| crystal | symmetry | system | functional | result |
|---|---|---|---|---|
| FO₇Ta₃ | #65 | - | r2SCAN | computed minimum direct band gap 2.43 eV |
| InO₅Ra₂Y | #11 | - | r2SCAN | computed band gap 2.6 eV |
| As₂CoO₆Ti | #86 | - | r2SCAN+U | net magnetic moment μ 0.0 μB per atom |
| CaSiSr | #62 | temperature: 300, doping: 20 | r2SCAN's bands with HSE06's correction to the gap (with spin-orbit coupling) | computed band gap (+) or band overlap (−) with spin–orbit coupling 0.85 eV |